Computed values

ZnCu2Au [I4/mmm, #139]
functional: PBEsol+D3
DOS within ~0.2 eV of E_F: 0.287 states/eV per atom
Fermi-surface average of v_F: 11.57 10⁵ m/s

Cu8As [I4/mmm, #139]
functional: LDA
DOS within ~0.2 eV of E_F: 0.312 states/eV per atom

Ni2BaGe [R-3m, #166]
functional: r²SCAN+rVV10
DOS within ~0.2 eV of E_F: 0.714 states/eV per atom
Fermi-surface average of v_F: 4.128 10⁵ m/s

Pt3TiSi6(11-20) surface [P3m1, #156], 3.8 Å thick film
functional: PBEsol
remark: doubtful: the average over energy may be far from the value at the Fermi level itself, and can even change the other way
DOS within ~0.2 eV of E_F: 0.507 states/eV per atom

AlZn2Ba(11-20) surface [R-3m, #166], 4.4 Å thick film
functional: HSE06
DOS within ~0.2 eV of E_F: 0.377 states/eV per atom

VScO3(0001) surface [R-3, #148], 9.3 Å thick film
functional: AM05
DOS within ~0.2 eV of E_F: 0.500 states/eV per atom
spin polarisation near the Fermi level: 99.61 %
largest local magnetic moment (spin contribution): 1.933 μB

PtAu4Ag4 [I4/mmm], (001) surface, 8.2 Å film
functional: r2SCAN
remark: doubtful: the k-mesh, or the interpolation on it, may be too coarse
DOS within ~0.2 eV of E_F: 0.284 states/eV per atom

Pt2B, (010) surface slab, thickness ≈ 8 Å, Pd substituted for the outermost Pt
functional: WC
remark: doubtful
DOS within ~0.2 eV of E_F: 0.340 states/eV per atom